GeSi$_3$ (space group P$\bar{4}$m2), cadmium-on-germanium substitution (Cd$_{\mathrm{Ge}}$), an ordered alloy
functional: HSE06 hybrid DFT
nearest-neighbour Cd–Si distance, charge state 0: 2.47 Å
Cd off-site displacement, q = 0: 0.09 Å
nearest-neighbour Cd–Si distance, charge state -1: 2.48 Å
Cd off-site displacement, q = -1: 0.05 Å
nearest-neighbour Cd–Si distance, charge state -2: 2.48 Å
Cd off-site displacement, q = -2: 0.01 Å

3C-SiC (space group F-43m), Cd on C's site
functional: r2SCAN meta-GGA
remark: this charge state isn't settled
nearest-neighbour Cd–Si distance, charge state +2: 2.36 Å
Cd off-site displacement, q = +2: 0.39 Å
nearest-neighbour Cd–Si distance, charge state +1: 2.29 Å
Cd off-site displacement, q = +1: 0.01 Å
nearest-neighbour Cd–Si distance, charge state 0: 2.29 Å
Cd off-site displacement, q = 0: 0.07 Å

zinc-blende GeSi, cadmium-on-germanium substitution (Cd$_{\mathrm{Ge}}$)
functional: DD-RSH-CAM
nearest-neighbour Cd–Si distance, charge state 0: 2.44 Å
Cd off-site displacement, q = 0: 0.04 Å
nearest-neighbour Cd–Si distance, charge state -1: 2.45 Å
Cd off-site displacement, q = -1: 0.02 Å
nearest-neighbour Cd–Si distance, charge state -2: 2.45 Å
Cd off-site displacement, q = -2: 0.02 Å

diamond cubic Si, substitutional cadmium dopant (Cd$_{\mathrm{Si}}$)
functional: HSE06 hybrid DFT
nearest-neighbour Cd–Si distance, charge state -2: 2.45 Å
Cd off-site displacement, q = -2: 0.00 Å